Calculated properties

1. hexagonal Hf2Fe3Ge (P63/mmc): r2SCAN electrons per atom (filled shells, Hf 5d) 3.2, band centre from the Fermi level (filled shells, Hf 5d) -2.48 eV, electrons per atom (filled shells, Fe 3d) 6.8, band centre from the Fermi level (filled shells, Fe 3d) -2.44 eV, electrons per atom (filled shells, Ge 4s) 1.3, band centre from the Fermi level (filled shells, Ge 4s) -9.82 eV
2. tetragonal CaSnSb (P4/nmm): r2SCAN+rVV10 volume 30.7 Å³ per atom
3. Ba4BiAsI2 (P2/m): r2SCAN+rVV10 shifted to the HSE06 gap theoretical onset above band gap 0.22 eV, onset of direct absorption at 10 per μm 2.24 eV, direct absorption at 589 nm 8.7 per μm, efficiency of an ideal solar cell 0.5 μm thick by direct absorption 28.6 %
4. monoclinic HfZr2Ni2Pd2P4 (Pm): r2SCAN interband ε2 (3 eV) 14, interband ε2 (5 eV) 8.7